1. Si(100)-(2×1), with one NH2 and one H on each dimer, and every NH2 on the same side of the row versus amorphous SiO2 with 4.1 OH per nm², initial uptake of RuO4 with no inhibitor, precursor at 10 Pa: transition-state theory on optB88-vdW//r2SCAN+rVV10 (no better than guessing on published processes) (remark: r2SCAN+rVV10 missed its lab check on sticking probabilities; first steps on ideal surfaces, not a film's selectivity; one patch of a glass that a learned potential made; the limits are for a further step that takes 1 s or no time; the slab has a lower form; this approach missed its lab check on selectivity) lower limit of log10 of the uptake rate on nitrided Si over that on SiO₂ at 150 °C 10.1, lower limit of log10 of the uptake rate on nitrided Si over that on SiO₂ at 250 °C 9.0, lower limit of log10 of the uptake rate on nitrided Si over that on SiO₂ at 350 °C 8.2, upper limit on the log10 ratio of the uptake rate on nitrided Si to that on SiO₂ at 150 °C 22.2, upper limit on the log10 ratio of the uptake rate on nitrided Si to that on SiO₂ at 250 °C 21.1, upper limit on the log10 ratio of the uptake rate on nitrided Si to that on SiO₂ at 350 °C 20.3